First-principles data

## bare Co(0001), surface Co atom (bonded to 9 Co, and to O of the adsorbate; 0.1 Å above the adsorbate-free surface's top heavy atom; one of 5 alike) beside the adsorbed product of the step MoO2Cl2 → MoOCl2* + O*, coverage 1.19 per nm²
RPBE ΔSCF on r²SCAN+rVV10 geometries results
remark: its lab check passed, but had no case like this; its calibration, in a metal, may not carry over; the product may have lower forms; about the mean of a spin-split line
cobalt 2p3/2 electron binding energy below the Fermi level after calibration against a single experimental peak: 778.32 eV

## CoSi<sub>2</sub>(111) without adsorbates, its outer trilayer consisting of one Co plane between two Si planes, surface Co atom (bonded to 7 Si, and to Ta of the adsorbate; 0.3 Å below the adsorbate-free surface's top heavy atom) beside intact adsorbed TaCl5, coverage 0.91 per nm²
PBEsol ΔSCF on r²SCAN+rVV10 geometries results
remark: its lab check passed, but had no case like this; its calibration, in a metal, may not carry over; at best metastable, as a reacted form is lower
cobalt 2p3/2 electron binding energy below the Fermi level after calibration against a single experimental peak: 778.76 eV